Computed values

| Compound | Case | Functional | Shortest bond from adsorbate O to surface Mo [angstrom] | Largest change in O-H bond length on adsorption [angstrom] |
|---|---|---|---|---|
| OH adsorbed on the clean Mo(110) surface | coverage 0.89 per nm², intact | r2SCAN+rVV10 | 2.14 | -0.009 |